First-principles data

Fe2Pt3Ni3 (space group P4mm), +1.5% biaxial strain in the (001) plane
functional: MACE-MPA-0 (machine-learned potential)
strain energy per atom: 4.834 meV per atom
mean biaxial stress (tension positive): 3.739 GPa

trigonal Co₂NiSi₆ (space group #164), biaxially strained by -3.6% in the (0001) plane, cell otherwise fixed
functional: SevenNet-0 (machine-learned potential)
strain energy per atom: 37.33 meV per atom
mean biaxial stress (tension positive): -14.31 GPa

collinsite (Ca₂H₄MgO₁₀P₂), -2% (001) biaxial strain
functional: MACE-MPA-0 (machine-learned potential)
strain energy per atom: 4.513 meV per atom
mean biaxial stress (tension positive): -3.692 GPa

beta-silicon carbide, biaxially strained by +4.5% in the (001) plane, cell otherwise fixed
functional: Tersoff (force field)
strain energy per atom: 62.91 meV per atom
mean biaxial stress (tension positive): 19.72 GPa

monoclinic Cu₇InO₄ (space group #12), -3% (001) biaxial strain
functional: MACE-MPA-0 (machine-learned potential)
strain energy per atom: 3.949 meV per atom
mean biaxial stress (tension positive): -1.440 GPa

Ti2C (space group Fd-3m), +1% biaxial strain in the (001) plane
functional: PET-OMat-S (machine-learned potential)
strain energy per atom: 1.118 meV per atom
mean biaxial stress (tension positive): 1.395 GPa

GeBiSbS4 (space group R3m), +2% biaxial strain in the (0001) plane, other dimensions held
functional: DFT (LDA)
strain energy per atom: 7.438 meV per atom
mean biaxial stress (tension positive): 2.596 GPa

Pb2HfSnO6 (space group Pmm2), -1% biaxial strain in the (010) plane
functional: DFT-PBE
strain energy per atom: 2.391 meV per atom
mean biaxial stress (tension positive): -2.439 GPa

rhombohedral Fe₃Li₃O₈Pd (space group #166), +0.8% (0001) biaxial strain
functional: MACE-MPA-0 (machine-learned potential)
strain energy per atom: 1.274 meV per atom
mean biaxial stress (tension positive): 2.411 GPa

trigonal AlInN₃Sc (space group #156), +1% (0001) biaxial strain
functional: WC
strain energy per atom: 3.035 meV per atom
mean biaxial stress (tension positive): 4.738 GPa

hexagonal C₂TeZn₅ (space group #189), biaxially strained by -3% in the (0001) plane, cell otherwise fixed
functional: BLYP+D3
strain energy per atom: 18.51 meV per atom
mean biaxial stress (tension positive): -6.237 GPa

HfSn3O8 (space group Pmmm), +3% biaxial strain in the (010) plane
functional: DFT-PBEsol
strain energy per atom: 31.84 meV per atom
mean biaxial stress (tension positive): 13.33 GPa

rhombohedral AsBrCoZn (space group #160), -1.2% (0001) biaxial strain
functional: PET-MAD-S 1.6 (machine-learned potential)
strain energy per atom: 1.533 meV per atom
mean biaxial stress (tension positive): -1.005 GPa

monoclinic GeSi₁₃ (space group #8), -3% (001) biaxial strain
functional: Tersoff (force field)
strain energy per atom: 19.74 meV per atom
mean biaxial stress (tension positive): -5.328 GPa

rhombohedral magnesium germanium nitride (space group #160), +1.6% (0001) biaxial strain
functional: DFT-PBEsol
strain energy per atom: 5.910 meV per atom
mean biaxial stress (tension positive): 4.947 GPa

tetragonal Pt₂Si₂Th (space group #139), -3.6% (100) biaxial strain
functional: PET-MAD-S 1.6 (machine-learned potential)
strain energy per atom: 40.26 meV per atom
mean biaxial stress (tension positive): -10.51 GPa

rhombohedral CGeSn₂ (space group #160), -1% (101̄0) biaxial strain
functional: SevenNet-0 (machine-learned potential)
strain energy per atom: 1.169 meV per atom
mean biaxial stress (tension positive): -0.876 GPa

tetragonal ordered Hf₀.₅Zr₀.₅O₂ (space group #115), +1.2% (100) biaxial strain
functional: PET-MAD-S 1.6 (machine-learned potential)
strain energy per atom: 2.975 meV per atom
mean biaxial stress (tension positive): 3.419 GPa

trigonal ordered AlP₀.₅As₀.₅ (space group #156), biaxially strained by +3% in the (0001) plane, cell otherwise fixed
functional: GFN1-xTB (tight binding)
strain energy per atom: 18.49 meV per atom
mean biaxial stress (tension positive): 4.215 GPa

Li7VAs4 (space group C2/c), +3.6% shear strain between [100] and [010]
functional: PET-MAD-S 1.6 (machine-learned potential)
strain energy per atom: 1.928 meV per atom
τ: 0.974 GPa

monoclinic ordered Zr₀.₁₂₅Ti₀.₈₇₅N (space group #10), ε_[001] = +2.4%, uniaxial
functional: GFN1-xTB (tight binding)
strain energy per atom: 5.227 meV per atom
uniaxial stress (+ tensile, − compressive): 6.723 GPa

rhombohedral ordered BaS₀.₅Te₀.₅ (space group #166), +1.5% (0001) biaxial strain
functional: PBEsol+D3
strain energy per atom: 2.644 meV per atom
mean biaxial stress (tension positive): 0.813 GPa

Sc8P3I3 (space group C2/m), -0.5% uniaxial strain along [001]
functional: SevenNet-0 (machine-learned potential)
strain energy per atom: 0.089 meV per atom
uniaxial stress (+ tensile, − compressive): -0.273 GPa

carbon, ultrathin sheet, uniaxial strain εyy = +1%, y in-plane and ⊥ shortest lattice vector
functional: non-SCC DFTB+LJ (tight binding)
remark: doubtful: the k-mesh, or the interpolation on it, may be too coarse
strain energy per atom: 2.683 meV per atom
uniaxial stress (tension positive): 3.580 N/m

Pt5Ni3 (space group Cmm2), +1% biaxial strain in the (100) plane
functional: MACE-MPA-0 (machine-learned potential)
strain energy per atom: 3.045 meV per atom
mean biaxial stress (tension positive): 3.438 GPa

tetragonal B₂Ir₂Zn (space group #139), -3.6% (001) biaxial strain
functional: WC
remark: doubtful
strain energy per atom: 31.30 meV per atom
mean biaxial stress (tension positive): -11.03 GPa

cubic LaAlO3 (space group Pm-3m), +3% uniaxial strain along [111]
functional: DFT (LDA)
strain energy per atom: 11.12 meV per atom
uniaxial stress (+ tensile, − compressive): 11.23 GPa

tetragonal LaPd₂Sb₂ (space group #129), +1% (100) biaxial strain
functional: MACE-MPA-0 (machine-learned potential)
strain energy per atom: 1.496 meV per atom
mean biaxial stress (tension positive): 1.014 GPa

4H-zinc(II) sulfide, +1% (0001) biaxial strain
functional: Stillinger-Weber (force field)
strain energy per atom: 1.156 meV per atom
mean biaxial stress (tension positive): 0.921 GPa

rhombohedral GeSeSn₃Te₃ (space group #160), -1% (0001) biaxial strain
functional: DFT-PBEsol
strain energy per atom: 1.174 meV per atom
mean biaxial stress (tension positive): -0.613 GPa

tetragonal Ga₂InN₃ (space group #119), +1% (001) biaxial strain
functional: GFN1-xTB (tight binding)
strain energy per atom: 1.086 meV per atom
mean biaxial stress (tension positive): 1.203 GPa

trigonal Ga₂In₂SSe₃ (space group #156), -1% (0001) biaxial strain
functional: PBE+D3(BJ)
strain energy per atom: 1.512 meV per atom
mean biaxial stress (tension positive): -0.953 GPa